First-principles data

With r²SCAN-L, we obtain for Mn2Rh5Cu (I4/mmm) (under 16 GPa pressure) (remark: not the ground state) a density of electronic states g(E) within roughly 0.4 eV on either side of the Fermi level of 1.131 states/eV per atom and a maximum spin magnetic moment on a single atom of 3.048 μB.
Calculations on Ir3Pd5 (Cmmm) with vdW-DF2 yield a density of electronic states g(E) within roughly 0.2 eV on either side of the Fermi level of 1.589 states/eV per atom and a relative total energy (P4/mmm phase taken as zero) of -4.08 meV atom⁻¹.